Computed values

MgSn₂ZnTe₄ (C2/m) / DFT-HSE06 / calculated VBM–CBM gap: 0.00 eV